{"formula": "Al6TaTi", "sg": "P4/mmm", "xc": "TPSS", "density of states within about 0.4 eV of the Fermi energy [states/eV per atom]": 0.310}
{"formula": "Ni5PtSi3", "sg": "Amm2", "xc": "r²SCAN", "density of states within about 0.4 eV of the Fermi energy [states/eV per atom]": 0.283}
{"formula": "AlAsGa2N2", "sg": "P3m1", "case": "O at the N position (next to 1 Al and 3 Ga), 25% O substitution", "xc": "r²SCAN", "density of states within about 0.4 eV of the Fermi energy [states/eV per atom]": 0.138}
{"formula": "Fe2Co3Ni3", "sg": "P4mm", "xc": "PBEsol", "density of states within about 0.4 eV of the Fermi energy [states/eV per atom]": 0.931, "spin polarization P close to the Fermi level [%]": -42.98, "maximum site-projected spin moment [μB]": 2.676}
{"formula": "C4Si3Ta", "sg": "P3m1", "case": "neutral Ta-on-Si antisite defect (site 1 of 3), simulation box of 32 atoms", "xc": "PBE", "density of states within about 0.4 eV of the Fermi energy [states/eV per atom]": 0.230}
{"formula": "tantalum disilicide", "sg": "P3212", "xc": "optB88-vdW", "density of states within about 0.4 eV of the Fermi energy [states/eV per atom]": 0.298}
{"formula": "NiAs-type NiTe", "sg": "P63/mmc", "case": "under +0.5% of biaxial strain in the (0001) plane", "xc": "optB86b-vdW", "density of states within about 0.4 eV of the Fermi energy [states/eV per atom]": 0.616}
{"formula": "GeSiW", "sg": "I4mm", "case": "As at the Si position, substituted fraction x = 1/9", "xc": "r²SCAN", "density of states within about 0.4 eV of the Fermi energy [states/eV per atom]": 0.180}
{"formula": "Al5CuMoW", "sg": "P4/mmm", "case": "Co at the Cu position, substituted fraction x = 1/4", "xc": "PBE", "density of states within about 0.4 eV of the Fermi energy [states/eV per atom]": 0.286, "spin polarization P close to the Fermi level [%]": -35.26, "total spin moment ms of the cell [μB]": 2.14, "maximum site-projected spin moment [μB]": 1.656}
{"formula": "LaP2Ru2", "sg": "I4/mmm", "case": "Se at the P position, substituted fraction x = 1/10", "xc": "PBEsol", "density of states within about 0.4 eV of the Fermi energy [states/eV per atom]": 0.515}
{"formula": "C4HfTa3", "sg": "Pm-3m", "case": "B at the C position (next to 2 Hf and 4 Ta), substituted fraction x = 1/16", "xc": "PBEsol", "remark": "doubtful", "density of states within about 0.4 eV of the Fermi energy [states/eV per atom]": 0.297}
{"formula": "1H-AlCaSi", "xc": "PBEsol", "density of states within about 0.4 eV of the Fermi energy [states/eV per atom]": 0.355}
{"formula": "ordered Hf0.25Zr0.25Ti0.5Si2", "sg": "Amm2", "xc": "r²SCAN+D3(BJ)-ATM+SOC", "density of states within about 0.4 eV of the Fermi energy [states/eV per atom]": 0.247}
{"formula": "MgCd", "sg": "P3m1", "case": "neutral Cd vacancy (site 3 of 3), 24-atom cell", "xc": "PW91", "density of states within about 0.4 eV of the Fermi energy [states/eV per atom]": 0.395}
{"formula": "CuSn3Zr5", "sg": "P63/mcm", "case": "neutral vacant Sn site, simulation box of 36 atoms", "xc": "PBE", "density of states within about 0.4 eV of the Fermi energy [states/eV per atom]": 0.899}
{"formula": "B2NSb", "sg": "P3m1", "xc": "r²SCAN+SOC", "density of states within about 0.4 eV of the Fermi energy [states/eV per atom]": 0.197}